Simulation summary

crystal & symmetry & case & method & remark & result & observed \\
\hline
ZnCd3S4 & P-43m & - & r2SCAN+D4 & - & largest normal-mode wavenumber at the simulation cell's Brillouin-zone center 304.2 cm^-1; energy relative to the composition-weighted average of ZnS and CdS in their F$\bar{4}$3m forms 10.96 meV per atom & - \\
Hf2SnS4Se2 & P-3m1 & +5.4% shear strain between [0001] and [1-100] & r2SCAN+D3(BJ)-ATM & - & energy relative to the unstrained structure 1.348 meV per atom; τ 0.301 GPa & - \\
Sr$_2$CdSi & Amm2 & - & HSEsol & - & volume per atom 31.2 Å^3/atom & - \\
Ti$_2$HfNbC$_4$ & P4mm & - & DFT (r2SCAN) & - & ρ 7.795 g cm⁻³; ⟨d$_{NN}$⟩ 2.158 Å; lattice parameter a 3.159 Å; c-axis length 8.860 Å; average Hf-site bond length (6 nearest neighbors) 2.252 Å & - \\
Al$_3$P$_2$Sb & I$\bar{4}$m2 & -1% (001) biaxial strain & HSEsol & - & calculated smallest valence-to-conduction band gap at the same k-point 1.796 eV & - \\
Li$_6$SbO$_5$I & F$\bar{4}$3m & - & DD-r2SCANH & - & calculated smallest valence-to-conduction band gap at the same k-point 5.344 eV & - \\
Cu$_4$Fe$_2$SiGeS$_8$ & Pm & - & SevenNet-l3i5 (machine-learned potential) & without LO-TO splitting & highest Γ-point phonon frequency 464 cm^-1 & - \\
TlFeB2O6 & R-3 & - & DFT-PBEsol & not the ground state & CBM effective mass 1.30 m_0 & - \\
Pb$_2$SnCdSe$_4$ & Pm & - & MACE-MPA-0 (machine-learned potential) & - & volume per atom 33.2 Å^3/atom & - \\
GeSi9C2 & Pmm2 & +0.8% uniaxial strain along [100] & HSEsol & - & energy relative to the unstrained structure 0.667 meV per atom; longitudinal stress in uniaxial tension (+) or compression (−) 1.573 GPa & - \\
ZnTlAsSe & R3m & - & optB88-vdW & - & formation energy from the elements -0.20 eV per atom & - \\
marcasite FeS$_2$ & - & pressurized to 4 GPa & DFT (r2SCAN) & - & shear modulus (VRH average) 144.0 GPa; Hill-averaged Young's modulus 339.0 GPa; Poisson's ratio (Hill) 0.177; longitudinal sound velocity v$_l$ (polycrystalline) 8.526 km/s; shear sound speed (polycrystalline) 5.340 km/s & FeS2 (pyrite, Pa-3) at ambient pressure: shear modulus 132.5 GPa (isotropic polycrystalline average), Young's modulus 299.9 GPa, Poisson's ratio 0.15 (isotropic polycrystalline average), longitudinal speed of sound 8000 m/s (average P-wave velocity of mineral), transverse speed of sound 5.45 km/s \\